First-principles data

Within r²SCAN+rVV10, Co replacing In in ZB InP is found to have a nearest-neighbour distance d_NN of Co (neighbour: P), charge +2 of 2.18 Å, a displacement of Co from the lattice site in charge state +2 of 0.07 Å, a nearest-neighbour distance d_NN of Co (neighbour: P), charge 0 of 2.31 Å, a displacement of Co from the lattice site in charge state 0 of 0.03 Å, a nearest-neighbour distance d_NN of Co (neighbour: P), charge -1 of 2.33 Å and a displacement of Co from the lattice site in charge state -1 of 0.05 Å.